Simulation summary

| crystal | symmetry | theory | remark | result |
|---|---|---|---|---|
| beta-magnesium molybdate | C2/m, #12 | DFT (r2SCAN) | - | electron occupation of the 4d subshell per molybdenum atom 3.4; DOS-weighted average of E − E_VBM over occupied Mo 4d states -3.75 eV; electron occupation of the 2p subshell per oxygen atom 4.9; DOS-weighted average of E − E_VBM over occupied O 2p states -2.10 eV |
| SnIn4Te5 | I4/mmm, #139 | r2SCAN+rVV10 | - | worst-axis ρ_0λ 17.9 ×10⁻¹⁶ Ω m² |
| Mo2PrTlO8 | Pbcn, #60 | DFT (r2SCAN) | 4f levels left out | energy above the convex hull 0.0 meV atom⁻¹; calculated density 5.49 g/cm^3; formation energy per atom including spin-orbit coupling -2.403 eV atom⁻¹ |
| Ag2Se | P212121 | DFT (r2SCAN) | - | N(E_F) 0.017 per eV per atom |
| CuHf5Sb3 | P63/mcm, #193 | DFT (r2SCAN) | - | formation energy per atom -0.55 eV atom⁻¹ |
| Al2ZnY4Li | R-3m, #166 | DFT (r2SCAN) | - | electric field gradient V_zz at Li -0.02 ×10²¹ V/m²; electric field gradient V_zz at Zn 0.25 ×10²¹ V/m²; EFG asymmetry parameter η at the Zn site 0.00; absolute value of eQV_zz/h at the zinc nucleus 0.730 MHz; highest nuclear quadrupole resonance frequency of zinc 0.219 MHz; electric field gradient V_zz at Al 0.25 ×10²¹ V/m² |
| C20H16N6O8S2 | P-1, #2 | r2SCAN+rVV10 | - | electron effective mass m_n* (density of states) 14 m0; conduction band effective density of states N_c at 300 K 1.4e+21 cm^-3; gap to the next-higher conduction band 0.10 eV; valence-band hole effective mass 4.9 m0; density-of-states mass m_d* for holes 6.9 m0; effective DOS N_v (T = 300 K) 4.5e+20 cm^-3 |
| PdPt9Ga2 | P4/mmm | DFT (r2SCAN) | - | unscreened Drude plasma energy 4.16 eV; smallest eigenvalue of the unscreened plasma frequency tensor 3.69 eV; localized surface plasmon resonance quality factor −ε_1/ε_2 at 633 nm 0.33; solar absorptivity of the opaque material 32 %; visible light transmission (VLT) through a 10 nm film 17 %; spectral width of the indefinite-permittivity range 0.00 eV |
| WTiSi | Pnma, #62 | DFT (r2SCAN) | - | plasma frequency 3.26 eV; r.m.s. Fermi speed 3.85 ×10⁵ m/s; interconnect figure of merit ρλ 19.0 ×10⁻¹⁶ Ω m²; lowest Drude plasma frequency 2.78 eV; largest principal plasma frequency 3.66 eV; ρλ product along the best axis 15.2 ×10⁻¹⁶ Ω m² |
| Ga3RuGd | Pm-3m, #221 | DFT (r2SCAN) | - | mean atomic volume 17.6 Å3/atom |
| AlGaCoFe | I-4m2, #119 | DFT (r2SCAN) | - | imaginary part of the interband dielectric function at 0.5 eV 18; imaginary part of the interband dielectric function at 0.75 eV 22; imaginary part of the interband dielectric function at 1 eV 23; imaginary part of the interband dielectric function at 1.25 eV 33; imaginary part of the interband dielectric function at 1.5 eV 29; imaginary part of the interband dielectric function at 2 eV 21 |
| Zn3Au2 | Fdd2, #43 | DFT (r2SCAN) | - | imaginary part of the interband dielectric function at 0.5 eV 84; imaginary part of the interband dielectric function at 0.75 eV 94; imaginary part of the interband dielectric function at 1 eV 60; imaginary part of the interband dielectric function at 1.25 eV 47; imaginary part of the interband dielectric function at 1.5 eV 39; imaginary part of the interband dielectric function at 2 eV 28 |
| Cs2PbCd2Te4 | C2/m | r2SCAN+rVV10 | - | electron occupation of the 5p subshell per cesium atom 6.0; DOS-weighted average of E − E_VBM over occupied Cs 5p states -8.72 eV; electron occupation of the 6s subshell per lead atom 2.0; DOS-weighted average of E − E_VBM over occupied Pb 6s states -7.22 eV; electron occupation of the 6p subshell per lead atom 1.8; electron occupation of the 4d subshell per cadmium atom 10 |
| Pu3URb3S8 | R-3m, #166 | r2SCAN+rVV10 | - | energy above the convex hull 6 meV atom⁻¹; crystal binding energy relative to isolated atoms 4.87 eV atom⁻¹; calculated density 5.47 g/cm^3 |
| Cs2NaMnO4 | P21/m | r2SCAN+U | - | total magnetic moment per atom 0.25 μ_B/atom |
| Au2Pd3La | P6/mmm, #191 | DFT (r2SCAN) | - | closest Pd–Au contact distance 2.74 Å; closest La–Au contact distance 3.17 Å |
| CrZrGe | Pnma, #62 | DFT (r2SCAN) | - | worst-axis ρ_0λ 60.4 ×10⁻¹⁶ Ω m² |
| Ba5Sr4 | I4/mmm | DFT (r2SCAN) | - | calculated density 3.07 g/cm^3 |
| In4ZnAg | P4/mmm, #123 | DFT (r2SCAN) | - | 11 component of the elastic stiffness tensor in Voigt notation 77.9 GPa; 12 component of the elastic stiffness tensor in Voigt notation 38.0 GPa; 13 component of the elastic stiffness tensor in Voigt notation 43.2 GPa; 33 component of the elastic stiffness tensor in Voigt notation 72.9 GPa; 44 component of the elastic stiffness tensor in Voigt notation 21.2 GPa; 66 component of the elastic stiffness tensor in Voigt notation 15.1 GPa |
| AlYSe3 | Cm, #8 | r2SCAN+rVV10 | - | mean Bader basin volume V_Bader of Y 15.5 Å3; mean Bader basin volume V_Bader of Al 6.3 Å3; mean Bader basin volume V_Bader of Se 36.2 Å3 |
| CaCTeO5 | Pbca, #61 | DFT (r2SCAN) | - | 44 component of the elastic stiffness tensor in Voigt notation 31.8 GPa; 55 component of the elastic stiffness tensor in Voigt notation 40.6 GPa; 66 component of the elastic stiffness tensor in Voigt notation 40.9 GPa |
| TiTaMn2 | P4/mmm | DFT (r2SCAN) | - | electric field gradient V_zz at Ti -0.34 ×10²¹ V/m²; EFG asymmetry parameter η at the Ti site 0.00; absolute value of eQV_zz/h at the titanium nucleus 2.06 MHz; highest nuclear quadrupole resonance frequency of titanium 0.441 MHz; electric field gradient V_zz at Ta 2.09 ×10²¹ V/m²; EFG asymmetry parameter η at the Ta site 0.00 |
| In3Pd2Sc3 | P-62m, #189 | DFT (r2SCAN) | - | 11 component of the elastic stiffness tensor in Voigt notation 156 GPa; 12 component of the elastic stiffness tensor in Voigt notation 73.9 GPa; 13 component of the elastic stiffness tensor in Voigt notation 66.9 GPa; 33 component of the elastic stiffness tensor in Voigt notation 119 GPa; 44 component of the elastic stiffness tensor in Voigt notation 50.1 GPa |
| RhTiSi | Pnma, #62 | DFT (r2SCAN) | - | shear modulus 98.6 GPa; modulus of elasticity 254 GPa; Poisson ratio 0.29; calculated density 6.91 g/cm^3; bulk modulus (K) 201 GPa; elastic anisotropy (universal index) 0.20 |